At the RPBE//rev-vdW-DF2 level, NH2NH adsorbed on Mo(321) precovered with 1.2 C6H6 per nm² (1.67 nm² cell) (remark: the same calculation in rev-vdW-DF2 missed its lab check on clean surfaces) shows a formation energy w.r.t. NH3(g) + H2(g) of 0.62 eV. According to r2SCAN, Zn on N's site in NbN (space group P-6m2) has a Zn Bader charge of -0.68 e, a μ(Zn) of 0 μB, an Ω_rel of 11.3 Å³, a shortest zinc-niobium distance of 2.35 Å and a shortest zinc-nitrogen distance of 2.92 Å. According to r2SCAN, interstitial Pt in zinc-blende ZnS (space group F-43m) has a dNN(Pt–S) at q = +1 of 2.24 Å. At the LAK on r2SCAN geometries level, an O atom (bonded to 2 Ga and 1 Zn; 3.21 Å from the defect) (the lower in coupling of 2 such) at an O vacancy holding one H (charge -1; as H on metal; the missing O was bonded to 3 Ga; nearest metals Ga at 1.6 Å, Ga at 1.7 Å, Ga at 2.1 Å, Ga at 3.2 Å and Ga at 3.6 Å) in amorphous gallium zinc oxide with an atomic Ga:Zn ratio of 5:1 (remark: such values missed their lab check; a learned potential made the glass; metals trap two of the electrons) shows a ¹⁷O quadrupole coupling constant (C_Q) of 4.88 MHz. According to ωB97M-V/SMD//B3LYP-D4, aqueous-phase Si–H bond breaking induced by the NH2O⁻ ion in the Si native-oxide model cluster Si(OSiH3)2(SiH3)–H (3 further explicit waters, etchant at 1 mol/L, an alternative to the lowest path found, associative path) (remark: this method missed its lab check; rough, as a constrained structure stands in for a saddle) has a Gibbs free energy barrier at 25 °C (largest rise from the reactants or any preceding minimum) of 53.9 kJ/mol. At the rev-vdW-DF2 level, the band of the antisymmetric W-C stretch of C bonded to O and W (one mode per cell) at the reacting site before the step W(CO)5* → W(CO)4* + CO* (earlier: W(CO)6 dissociates at its bond to CO) on clean Ru(0001) (1.0 nm² cell) shows a mean bond length ⟨r⟩ of the stretching bonds of 2.042 Å. According to r2SCAN+rVV10, the band of the O-H stretch of OH bonded to Hf (the lower in wavenumber of 2 such; one mode per cell) at the reacting site after the step Hf-O-H* + SiMe3(NMe2) → Hf-O-SiMe3* + HNMe2 (earlier: HfCl4 binds at O-H and loses Cl as HCl, then H2O replaces the grafted group's Cl with OH, releasing HCl (three times)) on α-cristobalite SiO2(101) with 4.9 single silanols per nm² (1.6 nm² cell) (remark: not checked against measurements; the product may have lower forms) has a surface-normal component of the infrared intensity per cell of 16 km/mol. At the DD-PBE0 + transition-state theory with r2SCAN prefactors level, interstitial O in amorphous In-Ga-Zn-O with an In:Ga:Zn atomic ratio of 1:3:2 (mean over sites) (remark: a learned potential made the glass; not checked against measurements; it may sooner change its charge at most sites; a lower hop is often missed) shows a decimal logarithm of the lowest-barrier hop rate per second for the O–O dimer bond shifting to another pair of O, charge 0, at 100 °C of -7.8, a decimal logarithm of the lowest-barrier hop rate per second for the O–O dimer bond shifting to another pair of O, charge 0, at 250 °C of -1.8 and a decimal logarithm of the lowest-barrier hop rate per second for the O–O dimer bond shifting to another pair of O, charge 0, at 400 °C of 1.5. At the r2SCAN+rVV10 level, free-standing TiO2 in the rutile structure (P42/mnm, (101) slab, thickness = 6 cation layers) (2×1 cell, with 1 × (3 O replaced by 2 N) on each face per 50 Å² cell) (remark: not checked against measurements) shows an average cation Bader charge in cation layer 1 from the surface (averaged over both surfaces) of 2.21 e, an average cation Bader charge in cation layer 2 from the surface (averaged over both surfaces) of 2.29 e and an average cation Bader charge in cation layer 3 from the surface (averaged over both surfaces) of 2.35 e. At the optB88-vdW//rev-vdW-DF2 level, the reaction Hf(N(CH3)2)3(NH)* → Hf(HN(CH3)2)(N(CH3)2)2N* on Hf/N-terminated HfN(100) (remark: this method puts whole depositions too far uphill) shows a ΔE of reaction with adsorbates at infinite separation of 0.76 eV. At the G0W0@ωB97X-D3(BJ)//ωB97X-D3(BJ) level, gaseous GaH(NEtMe) (name: (ethylmethylamido)hydridogallium) (remark: not checked against measurements) shows a binding energy of the occupied level numbered 13 from the HOMO, degenerate sets counted once of 19.6 eV, a binding energy of the occupied level numbered 14 from the HOMO, degenerate sets counted once of 21.4 eV, a binding energy of the occupied level numbered 15 from the HOMO, degenerate sets counted once of 24.0 eV, a binding energy of the occupied level numbered 16 from the HOMO, degenerate sets counted once of 25.8 eV and a binding energy of the occupied level numbered 17 from the HOMO, degenerate sets counted once of 27.5 eV. According to HISS, N interstitial near the amorphous SiO2/amorphous InGaZnO4 interface (1.8 Å into the amorphous InGaZnO4 from interface 2, bonded to 1 Ga + 2 O at charge +3, bonded to 1 In + 1 O + 1 Si + 1 Zn at charge -1) (remark: one site in one model; shallow levels aren't counted; a more oxidized form may be more stable) has a stable charge state at the a-InGaZnO4 VBM of 3 e and a stable charge state with the Fermi level at the conduction band minimum of a-InGaZnO4 of 0.00 e. At the HSE06 on r2SCAN geometries level, crystalline BAs (F-43m) containing 3.12 Ge_As impurities per hundred As sites (1.1×10²¹ cm⁻³) (periodic array of neutral dopants, at the undoped r2SCAN lattice, no spin-orbit coupling) (remark: not checked against measurements) shows a free-hole-to-acceptor ratio p/NA of 1 and a calculated host bandgap before doping of 1.825 eV. At the harmonic transition-state theory on r2SCAN+rVV10//rev-vdW-DF2 level, the reaction CH3CH(CH3)OH* → CH3CH(CH3)O* + H* on Ir(111) precovered with 1.9 (Cp) per nm² (1.61 nm² cell) (remark: the same calculation in rev-vdW-DF2 missed its lab check on clean surfaces' barriers; the layer has a lower arrangement that the search missed; may be too fast, as any rise to the separated fragments isn't counted) shows a lg(k_fwd/s⁻¹) at 200 °C of 7.3, a lg(k_fwd/s⁻¹) at 300 °C of 8.2 and a lg(k_fwd/s⁻¹) at 400 °C of 8.8. At the binary-encounter-Bethe (BEB) theory on G0W0 levels//ωB97X-D3(BJ) level, gaseous SiH3(SiMe3) (name: (trimethylsilyl)silane) (remark: not checked against measurements) shows an ionization rate constant Kiz for Maxwellian electrons at Te = 2 eV of 4.2e-16 m³/s, an ionization rate constant Kiz for Maxwellian electrons at Te = 3 eV of 3.7e-15 m³/s, an ionization rate constant Kiz for Maxwellian electrons at Te = 5 eV of 2.5e-14 m³/s and an ionization rate constant Kiz for Maxwellian electrons at Te = 10 eV of 1.3e-13 m³/s. According to HSE06 on r2SCAN geometries, an O atom (bonded to 2 In and 1 Ga; 2.63 Å from the defect) at an O vacancy holding two H (charge 0; as two H on metals; the missing O was bonded to 3 In and 1 Zn; nearest metals In at 2.2 Å, Zn at 2.2 Å, In at 2.3 Å, In at 2.5 Å and Ga at 3.2 Å) in amorphous phase of In-Ga-Zn-O with 4:1:1 cation stoichiometry (remark: such values missed their lab check; a learned potential made the glass) has a ¹⁷O quadrupole coupling constant (C_Q) of 3.22 MHz.